Computed values

compound  symmetry  functional  Ag c-axis RMS displacement at 298 K [angstrom]  rms thermal displacement of Ag atoms normal to the c axis at 298 K [angstrom]  Ca c-axis RMS displacement at 298 K [angstrom]  rms thermal displacement of Ca atoms normal to the c axis at 298 K [angstrom]  Se c-axis RMS displacement at 298 K [angstrom]  rms thermal displacement of Se atoms normal to the c axis at 298 K [angstrom]
CaAg2Se2  P-3m1  r2SCAN  0.143  0.154  0.116  0.110  0.101  0.105